First-principles data

With ωB97M-V//ωB97X-D3(BJ), we obtain for gaseous GeH(NH2)3 (name: triaminogermane) (remark: not checked against measurements) a vertical ionization energy of 9.28 eV and an adiabatic ionization energy of 8.61 eV.
Calculations on gaseous SnF2Br (name: bromodifluorotin) with CCSD(T)//ωB97X-D3(BJ) (remark: not checked against measurements) yield a vertical ionization energy of 10.18 eV, an adiabatic ionization energy of 9.25 eV, a vertical electron affinity of 3.47 eV, an adiabatic electron affinity of 4.13 eV and an anion vertical detachment energy of 4.58 eV.
Calculations on gaseous Ge(iPr)Cl3 (name: trichloro(isopropyl)germane) with PBE0-D3(BJ)//ωB97X-D3(BJ) (remark: not checked against measurements) yield a vertical ionization energy of 10.36 eV, an adiabatic ionization energy of 9.56 eV, an adiabatic electron affinity of 1.27 eV and an anion vertical detachment energy of 2.99 eV.
Calculations on gaseous SnF2(NH2) (name: amidodifluorotin) with B2GP-PLYP-D3(BJ)//ωB97X-D3(BJ) (remark: not checked against measurements) yield a vertical ionization energy of 9.57 eV, a vertical electron affinity of 2.60 eV, an adiabatic electron affinity of 3.24 eV and an anion vertical detachment energy of 3.81 eV.
Calculations on gaseous HfEt (name: ethylhafnium) with ωB97M-V//ωB97X-D3(BJ) (remark: not checked against measurements; spin-contaminated) yield a vertical ionization energy of 6.29 eV and an adiabatic ionization energy (the cation is rearranged) of 6.26 eV.
With B2GP-PLYP-D3(BJ)//ωB97X-D3(BJ), we obtain for gaseous AlH(nBu) (name: butylhydridoaluminium) (remark: not checked against measurements) a vertical ionization energy of 6.94 eV, a vertical electron affinity of 0.43 eV, an adiabatic electron affinity of 0.87 eV and an anion vertical detachment energy of 1.15 eV.
With B2GP-PLYP-D3(BJ)//ωB97X-D3(BJ), we obtain for gaseous Ti(OMe)4 (name: tetramethoxotitanium) (remark: not checked against measurements) a vertical ionization energy of 9.72 eV, an adiabatic ionization energy of 8.82 eV, an adiabatic electron affinity of 0.16 eV and an anion vertical detachment energy of 0.96 eV.
With B2GP-PLYP-D3(BJ)//ωB97X-D3(BJ), we obtain for gaseous AlH3(NHMe2) (name: (dimethylamine)trihydridoaluminium) (remark: not checked against measurements) a vertical ionization energy of 9.79 eV and an adiabatic ionization energy of 8.62 eV.
With ωB97M-V//ωB97X-D3(BJ), we obtain for gaseous SeCl(SMe) (name: chloro(methanethiolato)selenium) (remark: not checked against measurements) a vertical ionization energy of 9.03 eV, an adiabatic ionization energy of 8.59 eV, a vertical electron affinity of 0.33 eV, an adiabatic electron affinity of 1.67 eV and an anion vertical detachment energy of 3.00 eV.
With r2SCAN-D4//ωB97X-D3(BJ), we obtain for gaseous ZnH(CF3) (name: hydrido(trifluoromethyl)zinc) (remark: not checked against measurements) a vertical ionization energy of 10.64 eV, an adiabatic ionization energy of 9.95 eV, an adiabatic electron affinity of 0.40 eV and an anion vertical detachment energy of 1.39 eV.
Calculations on gaseous NbO(OH)3 (name: trihydroxooxoniobium) with CCSD(T)//ωB97X-D3(BJ) (remark: not checked against measurements) yield a vertical ionization energy of 11.78 eV, an adiabatic ionization energy of 10.58 eV, an adiabatic electron affinity of 0.18 eV and an anion vertical detachment energy of 1.28 eV.
Calculations on gaseous IrClBr (name: bromochloroiridium) with r2SCAN-D4//ωB97X-D3(BJ) (remark: not checked against measurements) yield a vertical ionization energy of 9.55 eV, a vertical electron affinity of 2.83 eV, an adiabatic electron affinity of 2.92 eV and an anion vertical detachment energy of 3.04 eV.